Computed values

Within r²SCAN+rVV10//PBE0-D3(BJ), the gas-phase reaction CH3NHCCH → CH3NCCH + H (remark: not checked against measurements) is found to have a ΔrH(298 K) of 314.2 kJ mol⁻¹. Within ωB97M-V//ωB97X-D3(BJ), the protonolysis reaction SiH2I2(g) + CH3OH(g) → SiHI2OCH3(g) + H2(g) is found to have a ΔrH(298 K) of -102.3 kJ mol⁻¹, a Gibbs free energy of the products relative to the reactants at 100 °C and 1 bar of -86.1 kJ mol⁻¹, a Gibbs free energy of the products relative to the reactants at 200 °C and 1 bar of -81.7 kJ mol⁻¹, a Gibbs free energy of the products relative to the reactants at 300 °C and 1 bar of -77.6 kJ mol⁻¹ and a Gibbs free energy of the products relative to the reactants at 400 °C and 1 bar of -73.6 kJ mol⁻¹. Within PBE0-D3(BJ), the gas-phase reaction Ta(vinyl)F4 → TaHF4 + C2H2 (remark: not checked against measurements) is found to have a ΔH_rxn at 298 K of 212.5 kJ mol⁻¹ and an entropy of reaction, ΔS_rxn (T = 298 K, P = 1 bar) of 141 J/(mol K). Within CCSD(T)//PBE0-D3(BJ), the gas-phase reaction Sb(OtBu)3 → Sb(OH)(OtBu)2 + Me2C=CH2 (remark: not checked against measurements) is found to have a ΔH_rxn at 298 K of 60.8 kJ mol⁻¹. the gas-phase reaction Hf(MeCp)2(CH3)2 + B(OH)(OSiH3)2 → Hf(OB(OSiH3)2)(MeCp)(CH3)2 + MeCpH (second reactant: a molecular model of boron's hydroxyl; surface modeled: silica; MeCpH: 1-methylcyclopentadiene) was studied in ωB97M-V//ωB97X-D3(BJ) (remark: not checked against measurements), where its ΔrH(298 K) equals 3.8 kJ mol⁻¹, its Gibbs free energy of the products relative to the reactants at 100 °C and 1 bar equals -3.6 kJ mol⁻¹, its Gibbs free energy of the products relative to the reactants at 200 °C and 1 bar equals -4.7 kJ mol⁻¹, its Gibbs free energy of the products relative to the reactants at 300 °C and 1 bar equals -5.5 kJ mol⁻¹ and its Gibbs free energy of the products relative to the reactants at 400 °C and 1 bar equals -6.2 kJ mol⁻¹. Within ωB97M-V//ωB97X-D3(BJ), the gas-phase oxygen atom transfer (OAT) reaction of Co(CO)3 with N2O forming CoO(CO)3 and N2 (remark: this method missed its lab check on transition metals' reaction enthalpies) is found to have a ΔrH(298 K) of -110.6 kJ mol⁻¹, a Gibbs free energy of the products relative to the reactants at 100 °C and 1 bar of -119.1 kJ mol⁻¹, a Gibbs free energy of the products relative to the reactants at 200 °C and 1 bar of -121.3 kJ mol⁻¹, a Gibbs free energy of the products relative to the reactants at 300 °C and 1 bar of -123.5 kJ mol⁻¹ and a Gibbs free energy of the products relative to the reactants at 400 °C and 1 bar of -125.9 kJ mol⁻¹. the gas-phase reaction HfCp2Cl2 + SiH3OH → Hf(OSiH3)CpCl2 + CpH (second reactant: a molecular model of a lone silanol, in its smallest model; surface modeled: silica) was studied in PBE0-D3(BJ)//ωB97X-D3(BJ) (remark: not checked against measurements), where its ΔrH(298 K) equals -12.1 kJ mol⁻¹. Within ωB97M-V//PBE0-D3(BJ), the gas-phase reaction ZrEtCl3 → ZrHCl3 + C2H4 (remark: not checked against measurements) is found to have a ΔH_rxn at 298 K of 137.3 kJ mol⁻¹, a reaction Gibbs energy, ΔrG, at T = 298 K and p = 1 bar of 96 kJ mol⁻¹, a reaction Gibbs energy, ΔrG, at T = 500 K and p = 1 bar of 66 kJ mol⁻¹ and a reaction Gibbs energy, ΔrG, at T = 700 K and p = 1 bar of 36 kJ mol⁻¹. Within RPBE//PBE0-D3(BJ), the gas-phase reaction Si(CH3)3(OCH(CH2N(CH3)2)(CH3)) → CH3CHCHN(CH3)CH3 + Si(CH3)3(OH) (remark: not checked against measurements) is found to have a ΔrH(298 K) of -24.7 kJ mol⁻¹. Within CCSD(T)//PBE0-D3(BJ), the gas-phase reaction AlEt3 + NH3 → AlEt2(NH2) + C2H6 (remark: not checked against measurements) is found to have a ΔH_rxn at 298 K of -112.4 kJ mol⁻¹. the gas-phase reaction Al(hfac)I2 → AlI2 + hfac (hfac: hexafluoroacetylacetonate) was studied in PBE0-D3(BJ) (remark: not checked against measurements), where its ΔrH(298 K) equals 532.5 kJ mol⁻¹ and its ΔS_reaction (T = 298 K, P = 1 bar) equals 227 J/(mol K). Within PBE0-D3(BJ)//ωB97X-D3(BJ), the gas-phase ligand-exchange reaction NbF5 + AlCl3 → NbClF4 + AlCl2F (remark: not checked against measurements) is found to have a ΔrH(298 K) of 5.6 kJ mol⁻¹. the gas-phase reaction PtMe2(cod) + H2 → PtHMe(cod) + CH4 (cod: 1,5-cyclooctadiene) was studied in CCSD(T)//PBE0-D3(BJ) (remark: not checked against measurements), where its ΔH_rxn at 298 K equals -46.4 kJ mol⁻¹. Within CCSD(T)//ωB97X-D3(BJ), gas-phase abstraction from AlH(CH3)2 by atomic hydrogen to form AlH(CH2)(CH3) and H2 is found to have a ΔrH(298 K) of -27.1 kJ mol⁻¹. Within r²SCAN-D4//ωB97X-D3(BJ), the gas-phase reaction HfI4 + Si(OH)3(Si(OH)3) → Hf(Si(OH)3)I3 + SiI(OH)3 (second reactant: a molecular model of an oxygen vacancy, which is an Si-Si bond; surface modeled: silica) (remark: not checked against measurements; the pair has a much lower bound form, so the molecule may stay on the site instead; the new group bends back onto the metal, which a surface may not allow) is found to have a ΔrH(298 K) of 86.3 kJ mol⁻¹. Within r²SCAN+rVV10//PBE0-D3(BJ), the gas-phase reaction CH3C(O)CHCCH2 → CH2CCHCO + CH3 (remark: not checked against measurements) is found to have a ΔrH(298 K) of 335.1 kJ mol⁻¹. Within r²SCAN+rVV10//PBE0-D3(BJ), the gas-phase reaction Al(CH3CH(CH2)CH3)2(acac) → AlH(CH3CH(CH2)CH3)(acac) + CH3C(CH2)CH3 (acac: acetylacetonate) (remark: the same calculation in ωB97M-V missed its lab check) is found to have a ΔrH(298 K) of 107.6 kJ mol⁻¹. Within PBE0-D3(BJ)//ωB97X-D3(BJ), the gas-phase ligand-exchange reaction In(CH3)3 + Al(C2H5)3 → In(C2H5)(CH3)2 + Al(C2H5)2(CH3) (remark: not checked against measurements) is found to have a ΔrH(298 K) of -2.2 kJ mol⁻¹. Within ωB97M-V//ωB97X-D3(BJ), the gas-phase abstraction MoCl5 + CH3 → MoCl4 + CH3Cl (remark: this method missed its lab check on transition metals' reaction enthalpies) is found to have a ΔrH(298 K) of -196.1 kJ mol⁻¹, a Gibbs free energy of the products relative to the reactants at 100 °C and 1 bar of -196.8 kJ mol⁻¹, a Gibbs free energy of the products relative to the reactants at 200 °C and 1 bar of -196.2 kJ mol⁻¹, a Gibbs free energy of the products relative to the reactants at 300 °C and 1 bar of -195.2 kJ mol⁻¹ and a Gibbs free energy of the products relative to the reactants at 400 °C and 1 bar of -193.9 kJ mol⁻¹. Within r²SCAN-D4//PBE0-D3(BJ), the gas-phase reaction Ru(dmpd)2 → Ru(CH3C(CH2)CHC(CH2)CH2) + CH3C(CH2)CH2C(CH2)CH3 (dmpd: 2,4-dimethylpentadienyl) (remark: not checked against measurements) is found to have a ΔrH(298 K) of 413.1 kJ mol⁻¹. the gas-phase reaction In(OEt) → In(OH) + C2H4 was studied in CCSD(T)//PBE0-D3(BJ) (remark: not checked against measurements), where its ΔH_rxn at 298 K equals 47.3 kJ mol⁻¹. Within PBE0-D3(BJ)//ωB97X-D3(BJ), the protonolysis reaction MoF6(g) + HCOOH(g) → Mo(HCOO)F5(g) + HF(g) (remark: the same calculation in ωB97M-V missed its lab check on transition metals' reaction enthalpies) is found to have a ΔrH(298 K) of 37.0 kJ mol⁻¹. Within r²SCAN-D4//PBE0-D3(BJ), the gas-phase reaction SiCl3(O2CH) → SiHCl3 + CO2 (remark: not checked against measurements) is found to have a ΔH_rxn at 298 K of 55.0 kJ mol⁻¹. Within optB88-vdW//PBE0-D3(BJ), the gas-phase reaction WOBr → WBr + O (remark: not checked against measurements) is found to have a ΔrH(298 K) of 771.1 kJ mol⁻¹. Within optB88-vdW//PBE0-D3(BJ), the gas-phase reaction SiBr2(CH3)2 → SiBr(CH3)2 + Br (remark: not checked against measurements) is found to have a ΔrH(298 K) of 385.0 kJ mol⁻¹. the gas-phase reaction Ti(NMe2)3(OtBu) → Ti(NMe2)3(OH) + Me2C=CH2 was studied in CCSD(T)//PBE0-D3(BJ) (remark: not checked against measurements), where its ΔH_rxn at 298 K equals 79.1 kJ mol⁻¹. the gas-phase reaction SiH2Me2 + HF → SiHMe2F + H2 was studied in PBE0-D3(BJ), where its ΔH_rxn at 298 K equals -123.6 kJ mol⁻¹ and its entropy of reaction, ΔS_rxn (T = 298 K, P = 1 bar) equals -16 J/(mol K). the gas-phase reaction SiH3I → SiHI + H2 was studied in r²SCAN+rVV10//PBE0-D3(BJ) (remark: not checked against measurements), where its ΔrH(298 K) equals 198.5 kJ mol⁻¹. Within PBE0-D3(BJ)//ωB97X-D3(BJ), the gas-phase reaction WCl5 + SiH3NHSiH3 → W(N(SiH3)2)Cl4 + HCl (second reactant: a molecular model of an imide bridge; surface modeled: silicon nitride) (remark: not checked against measurements; strong spin-orbit coupling is left out) is found to have a ΔrH(298 K) of -17.7 kJ mol⁻¹. the gas-phase reaction Hf(CH3)2Cp2 + SiCl(OSiH3)3 → Hf(CH3)Cp2Cl + Si(CH3)(OSiH3)3 (second reactant: a molecular model of a chloride; surface modeled: silica) was studied in ωB97M-V//ωB97X-D3(BJ) (remark: not checked against measurements), where its ΔrH(298 K) equals -114.7 kJ mol⁻¹, its Gibbs free energy of the products relative to the reactants at 100 °C and 1 bar equals -106.2 kJ mol⁻¹, its Gibbs free energy of the products relative to the reactants at 200 °C and 1 bar equals -104.5 kJ mol⁻¹, its Gibbs free energy of the products relative to the reactants at 300 °C and 1 bar equals -102.8 kJ mol⁻¹ and its Gibbs free energy of the products relative to the reactants at 400 °C and 1 bar equals -101.1 kJ mol⁻¹. the gas-phase reaction MoO2Br2 + SiF(OH)(OSiH3)2 → MoO(OSiF(OSiH3)2)(OH)Br2 (second reactant: a molecular model of a silanol beside a fluoride; surface modeled: silica) was studied in r²SCAN-D4//ωB97X-D3(BJ) (remark: not checked against measurements), where its ΔrH(298 K) equals -25.6 kJ mol⁻¹. the gas-phase oxidative addition IrCl(CO)2 + HCl → IrHCl2(CO)2 was studied in ωB97M-V//ωB97X-D3(BJ) (remark: this method missed its lab check on transition metals' reaction enthalpies), where its ΔrH(298 K) equals -99.3 kJ mol⁻¹, its Gibbs free energy of the products relative to the reactants at 100 °C and 1 bar equals -42.3 kJ mol⁻¹, its Gibbs free energy of the products relative to the reactants at 200 °C and 1 bar equals -26.9 kJ mol⁻¹, its Gibbs free energy of the products relative to the reactants at 300 °C and 1 bar equals -11.7 kJ mol⁻¹ and its Gibbs free energy of the products relative to the reactants at 400 °C and 1 bar equals 3.4 kJ mol⁻¹.